First-principles data

When Fe3Mn in Pm-3m is calculated with DFT-r2SCAN (remark: doubtful), the formation energy per atom is 0.7 eV/atom. We ran MS1 on AgKO2 in C2/c and found that its formation energy per atom is -0.8 eV/atom. We ran PET-OMat-S (machine-learned potential) on Al2CuTi in P4/mmm and found that its formation energy per atom is -0.4 eV/atom. We ran DFT-PBEsol on InCr2 in I4/mmm and found that its formation energy per atom is 0.3 eV/atom. When Sr3Ca3Ag4Zn2 in C2/m is calculated with PET-OMAD-S (machine-learned potential), the formation energy per atom is -0.2 eV/atom. We ran DFT-r2SCAN on AlCoSi in P2_1/m and found that its formation energy per atom is -0.4 eV/atom. We ran DFT-r2SCAN on K2NiF4-type rubidium tetrafluorozincate and found that its formation energy per atom is -2.9 eV/atom. When Mo4W2TaTi in P4/mmm is calculated with DFT-r2SCAN, the formation energy per atom is -0.1 eV/atom.